formula  functional  remark  ΔE_seg (reference: same defect in bulk NiAl, negative = segregation favored) [eV]
diffusion of the Al self-interstitial along the Σ5 (310)[001] symmetric tilt grain boundary in CsCl-type NiAl  RPBE  not checked against measurements; the defect's lowest form includes an antisite, and might come apart  -4.06